Q: What does GGA-PBEsol give for the (010) MgZr3Pt2PdAl2 surface (Amm2, no. 38) (t_film = 6.2 Å)?
A: The surface energy is 2.21 J/m2.

Q: What does GGA-PBEsol give for YTi6Sn4 (R-3m, no. 166)?
A: The elastic constant C33 is 241.8 GPa, the elastic constant C44 is 30.07 GPa, the Poisson's ratio (Hill average) is 0.376, the longitudinal speed of sound in a polycrystal is 4.732 km/s, the transverse speed of sound in a polycrystal is 2.111 km/s and the elastic Debye temperature is 264.3 K.

Q: What does PBEsol+U give for the point defect W_Mg in orthorhombic magnesium germanium nitride (1/8 substitution)?
A: The net spin moment of the cell is 1.999 μB.

Task: estimate the rVV10 result for Sr2TeBr2 (R-3m).
Answer: lowest optical phonon at the zone centre (negative if imaginary) 55.10 cm⁻¹

Task: estimate the PET-OMat-S (machine-learned potential) result for RuW3Ni2Cu2Al8 (Fmmm, no. 69).
Answer: elastic Debye temperature 373.1 K

Task: estimate the HSE result for AgCu7 (P2/m, no. 10).
Answer: calculated band gap 0.00 eV

Task: estimate the GGA-PBEsol result for the point defect N_i (q = 0) in TaWCr2 (P4/mmm, no. 123) (calculated in a cell of 32 atoms).
Answer: density of states within about 0.4 eV of the Fermi level 0.645 states/eV per atom

Q: What does MGGAC give for the point defect Te_Cl in SrHOCl (P63mc, no. 186) (1/8 substitution)?
A: The net spin moment of the cell is 1.004 μB and the largest spin moment on one atom is 0.458 μB.

Q: What does GGA-PBEsol give for Ta9Zn2Pd25 (C2, no. 5) (far configuration)?
A: The density of states within about 0.4 eV of the Fermi level is 0.445 states/eV per atom and the interaction energy of the pair (negative for attraction) is 0.423 eV.

Task: estimate the r²SCAN result for the point defect Au_Zn (site 2 of 5) in MgZn5Te6 (P3m1, no. 156) (1/15 substitution).
Answer: lattice constant a 4.349 Å, lattice constant c 21.58 Å, mean distance from the doped site to its 4 nearest neighbours 2.726 Å and change in volume per atom 0.149 %

Task: estimate the r2SCAN+D3(BJ)-ATM+SOC result for the (001) Sc3Se surface (Cmcm, no. 63) (t_film = 12.7 Å).
Answer: surface energy 1.68 J/m2

Task: estimate the r2SCAN+rVV10 result for the (100) LuCoH3 surface (Cmcm, no. 63) (t_film = 3.5 Å).
Answer: electron affinity 2.20 eV

Task: estimate the HSE result for the (001) YCoAl2 surface (Cmcm, no. 63) (t_film = 10.5 Å).
Answer: calculated band gap 0.00 eV

Task: estimate the LAK result for Sr3TaN3 (Cmcm, no. 63) (remark: doubtful: it includes the strain energy of another functional's geometry).
Answer: formation energy -1.10 eV/atom

Task: estimate the HISS result for the (11-20) Gd2Tl surface (P63/mmc, no. 194) (t_film = 5.4 Å).
Answer: magnetic moment 5.10 μB/atom

Task: estimate the sX-LDA result for the (010) Ga3AlBAs5 surface (Cm, no. 8) (t_film = 7.7 Å).
Answer: ionization potential 5.57 eV